Simulation summary

compound; symmetry; theory; remark; formation energy per atom [eV per atom]; measured
stannite CuZn2GaSe4; -; PBE; -; -0.59; -
SiSbBr; P3m1; LDA; -; -0.10; -
MoGeSi; I4mm; r²SCAN+rVV10; doubtful: it includes the strain energy of another functional's geometry; -0.28; -
delta1-molybdenum mononitride; -; optB88-vdW; doubtful: it includes the strain energy of another functional's geometry; -0.70; MoN (phase not stated): formation enthalpy = -17 kcal/mol
ordered Ru2Sb0.5P0.5; P4mm; PBEsol; -; 0.01; -
Mo2ReS5Se; P3m1; LDA; doubtful: it includes the strain energy of another functional's geometry; -0.87; -
Ge5Si9; Imm2; MACE-MPA-0 (machine-learned potential); -; 0.01; -
Ga2AlNP2; Imm2; PBEsol; -; -0.45; -